Simulation summary

reaction PhEt* → cyclo[C(CHCH3)CHCHCHCHCH]* + H* on Mo(111), PhEt: ethylbenzene
functional: rev-vdW-DF2
remark: not checked against measurements
ΔE of reaction with adsorbates at infinite separation: -0.53 eV